First-principles data

- amorphous InGaZnO4 generated with a cooling rate of 270 K/ps, O atom (bonded to 3 In and 1 Zn; 3.88 Å from the defect) at interstitial H (charge +1; as a hydroxyl; nearest metals Zn at 2.3 Å, In at 2.6 Å, Ga at 2.6 Å, Zn at 2.7 Å and In at 3.0 Å): HSE06 on r²SCAN geometries (remark: such values missed their lab check; a learned potential made the glass) ¹⁷O NMR quadrupolar coupling parameter C_Q 3.27 MHz